## Hf2Zr2TiCrN6 (C2, no. 5)
PET-OMat-S (machine-learned potential) results
remark: not the ground state
shear modulus (Hill average): 122.3 GPa
Young's modulus (Hill average): 312.2 GPa
highest zone-centre vibration of the computed cell: 577.4 cm⁻¹
energy of mixing from HfZrTiN3 and HfZrCrN3 in the Imm2 structure: 11.02 meV/atom
Poisson's ratio (Hill average): 0.276
longitudinal speed of sound in a polycrystal: 6.631 km/s

## Mg3Hf3Ir3In2Ga (Imm2, no. 44)
DFT (PBEsol) results
shear modulus (Hill average): 53.33 GPa
Young's modulus (Hill average): 142.8 GPa
highest zone-centre vibration of the computed cell: 321.2 cm⁻¹
energy of mixing from MgHfIrIn and MgHfIrGa in the F-43m structure: 1.703 meV/atom
Poisson's ratio (Hill average): 0.339
longitudinal speed of sound in a polycrystal: 4.255 km/s